{"formula": "Ge6 Si5 Sn1", "sg": "Pm", "case": "-0.8% uniaxial strain parallel to [100]", "xc": "GGA-PBE", "remark": "doubtful", "average electron effective mass [m_0]": 0.14}
{"formula": "Al4 S1 Se3", "sg": "P3m1", "xc": "PBEsol+D3", "average electron effective mass [m_0]": 0.67}
{"formula": "SrZn2PAs", "sg": "P3m1", "xc": "GGA-PBEsol", "average electron effective mass [m_0]": 0.16}
{"formula": "hafnium zirconium sulfide HfZrS₄", "case": "2D sheet, +1% in-plane uniaxial strain perpendicular to the shortest lattice vector", "xc": "GLLB-SC", "remark": "doubtful", "average electron effective mass [m_0]": 0.48}
{"formula": "B3 AlP", "case": "ε_biax = -0.8% in the (110) plane", "xc": "GLLB-SC", "remark": "doubtful", "average electron effective mass [m_0]": 0.35}
{"formula": "cubic Y2O3", "sg": "Ia-3", "xc": "GGA-PBEsol", "average electron effective mass [m_0]": 0.52}
{"formula": "aluminum lead niobium oxide AlPb₂NbO₆", "sg": "Pmm2", "xc": "GGA-PBE", "remark": "doubtful", "average electron effective mass [m_0]": 0.80}
{"formula": "indium gallium oxide InGaO₃", "sg": "Cm", "case": "[001] axis strained by +1.6%, remaining dimensions unchanged", "xc": "GGA-PBE", "average electron effective mass [m_0]": 0.18}
{"formula": "Nb1 O6 Pb2 Sb1", "sg": "Amm2", "case": "ε_biax = +2.4% in the (001) plane", "xc": "GGA-PBEsol", "average electron effective mass [m_0]": 0.53}
{"formula": "lanthanum scandium gallium oxide LaScGa₂O₆", "sg": "I4̄2m", "xc": "GGA-PBEsol", "average electron effective mass [m_0]": 1.62}
{"formula": "As1 Ba3 O8 P1", "sg": "R3m", "case": "[0001] axis strained by +4.5%, remaining dimensions unchanged", "xc": "r²SCAN", "average electron effective mass [m_0]": 0.50}
{"formula": "Ge5 Si9", "sg": "R3m", "case": "+0.75% uniaxial strain parallel to [0001]", "xc": "GFN1-xTB (tight binding)", "average electron effective mass [m_0]": 0.34}
{"formula": "copper tungsten sulfide Cu₂WS₄", "case": "2D sheet", "xc": "GGA-PBEsol", "average electron effective mass [m_0]": 1.27}
{"formula": "gallium aluminum oxide GaAl₃O₆", "sg": "R3", "case": "under +4.5% shear between [112̄0] and [11̄00]", "xc": "GGA-PBEsol", "average electron effective mass [m_0]": 0.38}
{"formula": "yttrium gallium aluminum nitride YGaAl₄N₆", "sg": "Cm", "case": "constrained to the ScGaAl₄N₆ lattice", "xc": "rSCAN", "average electron effective mass [m_0]": 0.31}
{"formula": "LuScSi2O7", "sg": "C2", "case": "-1.6% biaxial strain in the (010) plane", "xc": "GGA-PBEsol", "remark": "doubtful: the differences between the cells may be largely numerical noise or rounding", "average electron effective mass [m_0]": 2.10}